1. trigonal Ti3Ta3C4N2 (P-3m1): DFT-r2SCAN E_f -1.2 eV atom⁻¹
2. rhombohedral MnAl2GeO6 (R3): r²SCAN+U E_f -2.6 eV atom⁻¹
3. trigonal Mg3Ta6O11 (P-3m1): DFT-r2SCAN E_f -2.7 eV atom⁻¹
4. tetragonal RhTl3 (P42/mnm): DFT-r2SCAN E_f 0.0 eV atom⁻¹
5. cubic BaZn13 (Fm-3c): DFT-r2SCAN E_f -0.2 eV atom⁻¹
6. AlSbAs2 (Pnma): r²SCAN+rVV10 E_f -0.2 eV atom⁻¹
7. spinel AgIn5S8: r²SCAN+rVV10 E_f -0.7 eV atom⁻¹
8. LiAlGe3 (Pnma): HSE06+D3 E_f -0.1 eV atom⁻¹
9. ZrTi3Ta16N24 (P312): DFT-r2SCAN E_f -1.5 eV atom⁻¹
10. rhombohedral Hf4NH5 (R3m): DFT-r2SCAN E_f -0.8 eV atom⁻¹
11. rhombohedral NiScO3 (R3): r²SCAN+U E_f -2.4 eV atom⁻¹
12. rhombohedral ordered Hg0.5Cd0.5Te (R3m): DFT-r2SCAN E_f -0.4 eV atom⁻¹
13. orthorhombic PbAl2O5 (Cmcm): DFT-HSE06 E_f -2.1 eV atom⁻¹
14. cubic Ti4Ta3N8 (P4332): DFT-r2SCAN E_f -1.6 eV atom⁻¹
15. rhombohedral NaCaI3 (R-3): DFT-r2SCAN E_f -1.7 eV atom⁻¹
16. rhombohedral LiAsSe2 (R-3m): r²SCAN+rVV10 E_f -0.6 eV atom⁻¹
17. tetragonal HfTa3SiB3O16 (P-4m2): DFT-HSE06 E_f -2.9 eV atom⁻¹
18. tetragonal Na8LiSr(CN2)5(N3) (P4/mmm): DFT-r2SCAN E_f -0.6 eV atom⁻¹
19. monoclinic HoSnF7 (P21): r²SCAN0 E_f -3.6 eV atom⁻¹
20. hexagonal BaMgPt2O6 (P63/mcm): DFT-r2SCAN E_f -1.7 eV atom⁻¹
21. tetragonal LiSrO (P4/nmm): DFT-PBEsol E_f -1.9 eV atom⁻¹
22. rhombohedral Sn3IrF3 (R-3c): DFT-r2SCAN E_f -1.7 eV atom⁻¹
23. rhombohedral Hf6MoN7 (R-3): DFT-r2SCAN E_f -1.7 eV atom⁻¹
24. nevskite (BiSe): r²SCAN+rVV10 E_f -0.4 eV atom⁻¹ [experiment: formation enthalpy -46.1 kJ/mol (298.15 K)]